Calculated properties

threefold vacancy beside Zr and Sc in polar HfO2 at Δμ(O) = −2 eV / VASP (PBEsol, Makov-Payne) / depth of the first electron 1.62 eV / relaxation energy of the first electron 0.931 eV / optical depth of the first electron 2.55 eV / correlation energy U 0.497 eV / binding energy 0.759 eV